Computed values

- wurtzite gallium nitride (P6₃mc), v_Ga-mediated La_Ga diffusion, path: the lowest for long-range travel within one plane, charge -3: HSE (remark: a rival form or path lies close; not checked against measurements) minimum eigenvalue of ΔP_ij = P_ij(saddle) − ⟨P_ij(ground state)⟩, averaged over orientations, P being the elastic dipole tensor (positive for expansion) -4.7 eV, ΔP_2 (ΔP_1 ≤ ΔP_2 ≤ ΔP_3), principal values of the saddle-point elastic dipole minus the orientation-averaged ground-state dipole, positive = expansive 2.7 eV, maximum eigenvalue of the elastic dipole difference P_saddle − ⟨P_gs⟩, with ⟨ ⟩ the average over orientations (positive = expansive) 12.3 eV
- 4H-silicon carbide, Feᵢ diffusion, path: the lowest for long-range travel within one plane, charge +2: r²SCAN (remark: a change of spin could lower the barrier; a rival form or path lies close; the supercell may bias an open shell's anisotropy; not checked against measurements) minimum eigenvalue of ΔP_ij = P_ij(saddle) − ⟨P_ij(ground state)⟩, averaged over orientations, P being the elastic dipole tensor (positive for expansion) 3.1 eV, ΔP_2 (ΔP_1 ≤ ΔP_2 ≤ ΔP_3), principal values of the saddle-point elastic dipole minus the orientation-averaged ground-state dipole, positive = expansive 13.8 eV, maximum eigenvalue of the elastic dipole difference P_saddle − ⟨P_gs⟩, with ⟨ ⟩ the average over orientations (positive = expansive) 23.8 eV